| crystal | symmetry | functional | calculated onset above band gap [eV] | onset of direct absorption at 10 per μm [eV] | direct absorption at 589 nm [per μm] | efficiency of an ideal solar cell 0.5 μm thick by direct absorption [%] |
|---|---|---|---|---|---|---|
| rubidium potassium silver phosphide (Rb$_2$KAg$_3$P$_2$) | R-3m | r2SCAN+rVV10 shifted to the HSE06 gap | 0.01 | 2.42 | 3.3 | 21.9 |
| rubidium lithium neptunium selenide (RbLiNpSe$_3$) | P2$_1$/m | r2SCAN+rVV10 shifted to the HSE06 gap | 0.08 | 3.12 | 0.00 | 17.6 |
| rubidium hafnium titanium nitride (RbHfTiN$_3$) | Cmcm | r2SCAN shifted to the HSE06 gap | 0.03 | 3.07 | 3.0 | 21.6 |
| cesium lithium protactinium selenide (Cs$_2$Li$_2$PaSe$_4$) | C2/m | r2SCAN+rVV10 shifted to the HSE06 gap | 0.90 | 4.43 | 0.00 | 5.7 |